Computed values

AuS2TaO7 (space group Cmcm, no. 63) by HSE06+D3(BJ) => calculated band gap 2.89 eV
In2CoSc3 (space group P4/mmm, no. 123), at 15 GPa by PBEsol => density of states within about 0.2 eV of the Fermi level 0.593 states/eV per atom, orbital moment of the most magnetic element 0.021 μB, spin polarisation near the Fermi level 7.35 %